Compound & Case & Functional & Length of the new O-Ga bond in the product [Å] & Length of the new H-N bond in the product [Å] \\
\hline
clean (2×2)-reconstructed GaN(0001̄) with gallium adatoms & reaction H2O(g) → OH* + H* (dissociative adsorption; OH goes to the Ga adatom and H to the N rest atom) at an adatom and the nearest rest atom (bare Ga and bare N), 1.05 nm² cell & r2SCAN+rVV10 & 1.78 & 1.02 \\